Formula, Space group, System, Method, Remark, Result
TiIr2(1 0 0) slab, Cmmm, 5.8 Å film, PBEsol, -, WF 4.96 eV
LaIrAl6, P4/mmm, "Zn substituting for Al (9-fold site), 1 in 24", PBEsol, -, substitution energy 0.56 eV
Zn5S2Te3, I-4m2, -, Stillinger-Weber (force field), -, compression modulus 77 GPa
K4Re2OCl10, Fmmm, "Al atom occupying a Re lattice site, 1 in 4", MS1, not the ground state, total magnetic moment per cell 2 μ_B; largest atomic spin magnetic moment 0.856 μ_B